MACE-MPA-0 (machine-learned potential) run on AuCuSn2 (space group Pnnm) finished: lowest zone-center optical phonon frequency (negative if imaginary) = 25.05 cm^-1
DFT-r2SCAN run on Sn5Ge3Si2 (space group R3m), Al substituting for Sn (next to 3 Ge and 1 Sn), 6.67% Al finished: mean density of states in a window of roughly ±0.4 eV centred on E_F = 0.107 states/eV per atom